## dialuminum triselenide (space group I4₁md, #109)
WC results
me*: 0.32 m₀

## Bi2 Ni3 Te2 (space group C2/m, #12)
MS-B86bl results
remark: doubtful: the average over energy may be far from the value at the Fermi level itself, and can even change the other way
density of states N(E) averaged over approximately EF ± 0.2 eV: 0.587 states/eV per atom

## Ga1 Rh6 Ta1 (space group P4/mmm, #123)
r2SCAN meta-GGA results
density ρ: 12.71 g/cm3
mean NN distance: 2.708 Å
lattice constant a: 5.453 Å
c lattice constant: 3.813 Å
mean distance d_avg of the 12 nearest atoms from the Ta site: 2.721 Å

## Al2 B2 Mn3 (space group Cmmm, #65), collinear AFM, moments changing sign from one (001) plane to the next
TASK results
calculated electronic band gap: 0.00 eV

## C₁₈H₁₄N₂S₄ (space group P2₁/c, #14), +0.5% equibiaxial strain in (100)
HSE06+D3(BJ) results
remark: doubtful
hole conductivity effective mass (directional harmonic mean): 4.829 m₀

## H4 Ni1 Sr2 (space group I4/mmm, #139)
HSE06 hybrid DFT results
ΔEf: -0.45 eV atom⁻¹

## Ag2 Co1 In2 Pd1 (space group P3m1, #156)
PBEsol+DMFT results
long-time d-shell moment in the paramagnet (maximum over sites): 1.523 μB
largest instantaneous d-shell moment m_inst: 1.790 μB
quasiparticle mass enhancement 1/Z: 5.177

## C3 I1 N1 (space group P2₁/m, #11)
rev-vdW-DF2 results
hole conductivity effective mass (directional harmonic mean): 1.898 m₀